Calculated properties

1. W3Lu on amorphous ZrO2: r2SCAN with HSE06 band edges (remark: a learned potential made the glass; doubtful) p-type Schottky barrier height 4.319 eV
2. amorphous HfxSi1−xO2 (x = 0.6) deposited on InP: r2SCAN with hybrid band edges (remark: a learned potential made the glass; this method failed its lab check) electron tunneling barrier 3.292 eV, hole tunneling barrier 2.752 eV
3. interfacial antimony impurity on silicon lattice sites, NiSi(100) on Si(111), incorporated dose: 0.65x10^14 at/cm2: DFT (r2SCAN) (remark: an idealized interface; this method failed its lab check) ΔSBH for electrons (doped − undoped) 0.00 eV
4. Ti3Ta on amorphous ZrO2: DFT (r2SCAN) (remark: a learned potential made the glass) separated-electrode WF 3.686 eV, work of adhesion W_ad for rigid separation 4.512 J m⁻²